| formula | case | theory | remark | integral adsorption energy per O atom relative to gaseous H₂O − H₂, negative if exothermic [eV] |
|---|---|---|---|---|
| a layer of atomic O on the stepped Ir(211) surface | 5.5 O atoms/nm² | BEEF-vdW on rescaled rev-vdW-DF2 geometries | the same calculation in rev-vdW-DF2 missed its lab check on pure metals | 0.45 |
| a layer of atomic O on the stepped Rh(211) surface | 9.9 O atoms/nm² | r²SCAN+rVV10 on rescaled rev-vdW-DF2 geometries | the same calculation in rev-vdW-DF2 missed its lab check on pure metals; the slab may have a lower magnetic state | 0.61 |